Simulation summary

O vacancy plus H close to the interface between amorphous HfO2 and a WS2 monolayer, 1.1 Å into the a-HfO2 from interface 1 / HISS (remark: one site in one model; shallow levels aren't counted; the passivant doesn't stay bonded at the defect; includes a wider rearrangement of the stack) / stable charge with the Fermi level at the VBM of monolayer WS2: 3 e / stable charge with the Fermi level at the CBM of monolayer WS2: 1 e